With HSE06 + spin-orbit coupling, we obtain for negative charge carriers (e⁻) in y-Y2Si2O7 a Seebeck coefficient S at T = 600 K and doping concentration 1e+18 cm⁻³ of -523 uV/K, a Seebeck coefficient S at T = 600 K and doping concentration 1e+19 cm⁻³ of -326 uV/K, a Seebeck coefficient S at T = 600 K and doping concentration 1e+20 cm⁻³ of -147 uV/K and a Seebeck coefficient S at T = 600 K and doping concentration 1e+21 cm⁻³ of -47 uV/K.
Calculations on positive charge carriers (holes) in ZrPN3 (C2/c, No. 15) with r2SCAN + spin-orbit coupling yield a Seebeck coefficient S at T = 600 K and doping concentration 1e+18 cm⁻³ of 663 uV/K, a Seebeck coefficient S at T = 600 K and doping concentration 1e+19 cm⁻³ of 465 uV/K, a Seebeck coefficient S at T = 600 K and doping concentration 1e+20 cm⁻³ of 272 uV/K and a Seebeck coefficient S at T = 600 K and doping concentration 1e+21 cm⁻³ of 113 uV/K.